First-principles data

r2SCAN run on Zr on CdS(000-1) finished: specific interface energy γ_i = -2.00 J/m2
r2SCAN run on VRh contact to 3C-SiC(110) finished: specific interface energy γ_i = 1.72 J/m2